Computed values

Task: estimate the SCAN result for an isolated sheet of Hf₂SSe₃ (+1.5% biaxial strain in its plane).
Answer: computed bandgap energy 1.2 eV

Task: estimate the HSE06 result for trigonal TaNbC (P-3m1) (+1.5% biaxial strain in the (11-20) plane, other dimensions held).
Answer: computed bandgap energy 0.0 eV